DFT results

formula, system, functional, remark, quadrupole coupling constant C_Q of ¹¹⁵In [MHz]
amorphous InGaZnO4 of low density (5.24 g/cm³), "In atom (bonded to 5 O; 2.44 Å from the defect) at an O vacancy holding one H (charge +1; as H on metal; the missing O was bonded to 2 In and 1 Ga; nearest metals Ga at 1.8 Å, In at 2.3 Å, In at 2.4 Å, Ga at 3.3 Å and In at 3.4 Å)", LAK on r2SCAN geometries, "such values missed their lab check, which had only other elements; a learned potential made the glass", 283